Calculated properties

## ordered Ge<sub>1.5</sub>Si<sub>1.5</sub>N<sub>4</sub> (#5), In substitutional on Si (site 2 of 2), site fraction 1/6
DFT-PBE results
total spin magnetic moment of the cell: 1 μB
highest spin moment of any atom: 0.165 μB

## GeSn5N8 (F-43m), neutral N vacancy (next to 4 Sn), 28-atom cell
DFT-PBE results
remark: doubtful
total spin magnetic moment of the cell: 0.462 μB
highest spin moment of any atom: 0.106 μB